DFT results

[PBE0-D3(BJ) on r2SCAN+rVV10 geometries] hydrogenated amorphous silicon carbide (SiC:H) with 42% H (modelled as Si40C44H60), reaction Si-Si + H2S → Si-SH + H-Si of one molecule with one Si-Si bond, at one 2.21 Å bond picked for a low transition state, with the attacked Si bonded to 1 H, 2 C and 1 Si, and the leaving Si to 3 C and 1 Si at angles of 88°, 100° and 115° to the bond (remark: not checked against measurements; the glass is a bond-switching model): insertion energy of the intact molecule from the gas phase to a site beside the bond in the empty glass = -0.08 eV
[rev-vdW-DF2] the reaction CH2CH* → CH2* + CH* on Sc/Si-terminated ScSi(010) (axes c < a < b) (remark: not checked against measurements): reaction energy with each species adsorbed separately = 0.54 eV
[r2SCAN on r2SCAN+rVV10 geometries] clean Si(100)-p(2×2) with buckled dimers, C atom (in C5H5; bonded to H and 2 C; C-C 1.42 Å) of the adsorbed product of the step MgCp2 → Mg(C5H5)* + C5H5*, coverage = 0.85/nm2 (remark: the product may have lower forms): Q_Bader of C (ground state) = -0.04 e
[r2SCAN meta-GGA] Ta in Im-3m, Li_Ta defect: net Bader charge of lithium = 0.82 e, Li site moment, m(Li) = 0 Bohr magnetons, Ω_rel = -2.9 Å3, d_min(Li-Ta) = 2.86 Å
[rev-vdW-DF2] reaction 5 Ta(CH3)3Cl2(g) + 25/4 N2H4(g) → Ta5N6(s) + 13/4 N2(g) + 15 CH4(g) + 10 HCl(g) (remark: this method missed its lab check, putting depositions too far uphill): reaction energy (electronic) = -19.75 eV, free energy of reaction, ΔGr, at 200 °C and a partial pressure of 1 bar for each gas = -30.11 eV, free energy of reaction, ΔGr, at 300 °C and a partial pressure of 1 bar for each gas = -31.89 eV, free energy of reaction, ΔGr, at 400 °C and a partial pressure of 1 bar for each gas = -33.65 eV
[PBEsol on r2SCAN+rVV10 geometries] a free-standing (001) film of 6 cation layers cut from monoclinic (P21/c) Hf0.5Zr0.5O2, Hf and Zr in alternate planes, with 3 H2O taken up on each face per 27 Å² cell (remark: not checked against measurements; some molecules are loosely bound and turn easily; sensitive to the arrangement of H): absolute vacuum-level difference between the two surfaces = 1.14 eV
[DFT (PBEsol)] hydroxylated α-Al2O3(0001) surface with 15.3 bridging OH groups per nm², band of the Hf-O stretch of OH bonded to Hf (mixed with the motion of the slab's own bonds; 3 modes per cell) at the reacting site before the step O-H* + O-Hf(OH)3* → (O)2Hf(OH)2* + H2O (earlier: HfCl4 binds at O-H and loses Cl as HCl, then H2O replaces the grafted group's Cl with OH, releasing HCl (three times)), simulation cell of 1.4 nm² (remark: such values missed their lab check in r2SCAN+rVV10; less sure, as it couples to atoms that were held): harmonic band position averaged over modes with intensities as weights = 578 1/cm
[LAK on r2SCAN geometries] amorphous In-Ga-Zn oxide (In:Ga:Zn = 1:3:2), H atom (neighbours Ga at 1.67 Å (which has 3 O), Zn at 1.75 Å (3 O); nearest O at 2.79 and 2.94 Å) at an O vacancy holding one H (charge 0; as H on metal; the missing O was bonded to 2 Ga and 1 Zn; nearest metals Ga at 2.0 Å, Zn at 2.0 Å, Ga at 2.1 Å, Ga at 3.4 Å and Zn at 3.9 Å) (remark: a learned potential made the glass; this form is never the stable one in HSE06): s-like net spin within the atom's PAW radius = 0.014 electrons
[DFT (PBEsol)] bare Ir(111), band of the antisymmetric N-H stretch of NH2 bonded to two Ir (2 modes per cell) at the reacting site after the step N2H4 → NH2* + NH2* (N2H4 dissociates at its N-N bond), 1.0 nm² cell (remark: not checked against measurements; the product may have lower forms): IIR per cell (E ⊥ surface) = 0.0 km/mol
[r2SCAN+rVV10//rev-vdW-DF2] O3(a) → O2(a) + O(a) on the Ru(0001) surface with a preadsorbed chlorine density of 5.9 atoms/nm², A = 1.02 nm² (remark: the same calculation in rev-vdW-DF2 missed its lab check on clean surfaces' barriers; no saddle, as the path falls straight to the products; the top lies below the separated reactants or products): maximum energy along the proposed path relative to the separately adsorbed products = 3.01 eV, barrier along the proposed path, relative to the gas-phase reactant = -3.15 eV
[r2SCAN ΔSCF] Ga-Zn-O in the amorphous phase (Ga:Zn at. ratio 1:1), nearest metal to an H on metal at an O vacancy holding one H (charge -1; with two electrons trapped on metals) (remark: not checked against measurements; a learned potential made the glass; some sites may ionize in a larger cell; some sites include a lasting rearrangement of the glass): 1-sigma scatter of the Ga 2p core-electron binding energy shift (ΔCEBE) across 11 sites where the atom concerned is gallium = 0.31 eV
[RPBE//r2SCAN+rVV10] InAs (001) (beta2(2x4) reconstruction, otherwise clean), reaction C2H5* → C2H5(g) (desorption of a radical) at a surface In atom at the trench's edge, an adjacent As free of adsorbates, cell area 2.96 nm² (remark: not checked against measurements): calculated desorption energy = 0.66 eV